Calculated properties

Calculations on a (11-20) film of calcium aluminum silicide CaAl2Si2 (~8 Å thick, outermost Ca replaced by Sr) with PBEsol yield a conduction band minimum below the vacuum level of 3.02 eV.
With PBE0@PBE, we obtain for a sheet of monoclinic ordered InSbS1.5Te1.5 in Cm (2-layer) (remark: doubtful) a conduction band minimum below the vacuum level of 4.50 eV.
Calculations on a (110) film of SrF2 (about 8 Å thick, with Ba for the outermost Sr) with HSE06@PBE yield a conduction band minimum below the vacuum level of 0.66 eV.
With LDA, we obtain for the (010) face of monoclinic ordered Cd0.5Zn0.5Se in Cm (4.1 Å slab) a conduction band minimum below the vacuum level of 3.49 eV.
Calculations on a sheet of rhombohedral ordered InTe0.5Se0.5 in R3m (3-layer) with PBE+D3(BJ) (remark: doubtful) yield a conduction band minimum below the vacuum level of 4.27 eV.
With PBEsol, we obtain for the (110) face of tetragonal aluminum tantalum oxide AlTaO4 in I4_1md (4.6 Å slab) a conduction band minimum below the vacuum level of 4.09 eV.
With PBEsol, we obtain for a (001) film of strontium palladium oxide Sr2PdO3 (around 13 Å in thickness) a conduction band minimum below the vacuum level of 2.59 eV.
Calculations on a (110) film of ScInN2 (about 9 Å thick ({100} on the underlying cubic axes), with Al for the outermost Sc) with vdW-DF2 yield a conduction band minimum below the vacuum level of 4.37 eV.
Calculations on the (110) face of zincblende Si0.5Ge0.5 in F-43m (6.0 Å slab, dangling bonds saturated with H) with SCAN yield a conduction band minimum below the vacuum level of 3.14 eV.
With rVV10, we obtain for a sheet of monoclinic ordered W0.5Mo0.5STe in Cm (1-layer-thick film) a conduction band minimum below the vacuum level of 4.11 eV.
With PBEsol, we obtain for the (11-20) face of wurtzite CdTe (9.2 Å slab) a conduction band minimum below the vacuum level of 3.74 eV. Experiment gives CdTe (zinc blende, F-43m) an electron affinity of 4.28 eV (300 K).
Calculations on the (10-10) face of hexagonal ZnSe (10.3 Å slab) with PBEsol yield a conduction band minimum below the vacuum level of 3.95 eV. As measured, ZnSe (F-43m) has an electron affinity of 4.09 eV (approximate value).